DFT results

Calculations on the band of the bend of CH bonded to two C and Hf (the 6th highest in wavenumber of 6 such; 3 modes per cell) at the reacting site after the step Si-H* + HfCp(NMe2)3 → Si-Hf(C5H5)(NMe2)2* + HNMe2 on H-terminated Si(100)-(2×1) (one H per dimer atom) (in-plane cell area of 1.2 nm²) with r²SCAN+rVV10 (remark: the product may have lower forms) yield a mean harmonic wavenumber weighted by IR intensity of 812 cm-1 and a harmonic freq. (deuterated, H → D) of 629 cm-1.
With r²SCAN+rVV10, we obtain for a loss peak (mostly the O-H stretch of OH bonded to Si) in the infrared difference spectrum (after less before, reacting groups only, field normal to the surface, 20 cm-1 line width) of the step O-SiH3* + H2O → O-SiH2(OH)* + H2 (earlier: SiH3(NiPr2) binds at O-H and loses NiPr2 as HNiPr2) on α-cristobalite SiO2(101) slab bearing 4.9 single silanols (≡Si-OH) per square nanometer of surface (in-plane cell area of 1.6 nm²) (remark: such values missed their lab check in r2SCAN+rVV10; the product may have lower forms) a harmonic frequency of 3764 cm-1.